## otherwise H-covered Si(110), band of the bend of SiH bonded to Si (one mode per cell) at the reacting site after the step Si2H5* → SiH* + SiH4(g) (at two bonded surface atoms (Si-Si2H5 and Si-H)), 1.3 nm² cell
r²SCAN+rVV10 results
remark: not checked against measurements; this method's intensities are noisy on Si and Ge, and weak ones by twofold or more; the product may have lower forms
infrared intensity (per cell, field normal to the surface): 0.3 km/mol

## amorphous SiO2 slab bearing 4.1 OH per square nanometer of surface, band of the rock of CH3 bonded to N (mixed with the rock of CH3 bonded to C; the lower in wavenumber of 2 such; 4 modes per cell) at the reacting site before the step O-H* + O-Hf(NEtMe)3* → (O)2Hf(NEtMe)2* + HNEtMe (earlier: Hf(NEtMe)4 binds at O-H and loses NEtMe as HNEtMe), computational cell 1.5 nm² in area
DFT-PBEsol results
remark: not checked against measurements; one small patch, and a learned potential made the glass; rough, from few k-points
infrared intensity (per cell, summed over both in-plane directions): 9.8 km/mol